Computed values

| Formula | Space group | Theory | Remark | Oxygen vacancy migration energy for three-dimensional diffusion [eV] |
|---|---|---|---|---|
| Ba2ZnWO6 | Fm-3m | r2SCAN (on a learned potential's structures, which DFT didn't relax again where its forces were small, with any size correction from that potential's own relaxations) | - | 1.42 |
| monoclinic PrMoO4 | C2/c | r2SCAN+U (on a learned potential's structures, which DFT didn't relax again where its forces were small, with any size correction from that potential's own relaxations) | here with no correction for the supercell's size | 0.93 |
| monoclinic Ti4As2O11 | C2/c | r2SCAN (on a learned potential's structures, which DFT didn't relax again where its forces were small, with any size correction from that potential's own relaxations) | here with no correction for the supercell's size | 1.45 |
| monoclinic Ni2Ge3O8 | C2/m | r2SCAN+U (on a learned potential's structures, which DFT didn't relax again where its forces were small, with any size correction from that potential's own relaxations) | here with no correction for the supercell's size | 2.13 |